First-principles data

Calculations on a Ge-on-N substitution (Ge_{N}) in β-Si3N4 (charge +2, spin 1/2, on the N site with 3 Si at a mean 1.73 Å, about C1 symmetry, nucleus: N with 3 Si at 1.68 to 1.75 Å, 3.02 Å from the atom with the most spin) with r²SCAN on HSE06 geometries (remark: this charge is never the stable one; in a test radical the isotropic part was over 25% off the all-electron value) yield an isotropic hyperfine parameter A_iso of ¹⁴N of 20.2 MHz and a ¹⁴N anisotropic hyperfine constant b (A∥ = a + 2b) of 5.30 MHz.

Calculations on the N self-interstitial neighboring a B-on-Ga substitution (N_{i}–B_{Ga}) in hexagonal GaN (charge +1, spin 1, about Cs symmetry, nucleus: N with 4 Ga at 1.89 to 1.94 Å, 2.77 Å from the atom with the most spin) with hybrid DFT (HSE06) yield an isotropic hyperfine parameter A_iso of ¹⁴N of 4.40 MHz, a ¹⁴N anisotropic hyperfine constant b (A∥ = a + 2b) of 1.16 MHz, a CQ(¹⁴N) of 0.48 MHz, an asymmetry of the EFG tensor of 0.00, a spin density integrated over the atom's Voronoi cell of 0.042 electrons and a local s-channel spin population (PAW-sphere projection) of 0.003 electrons.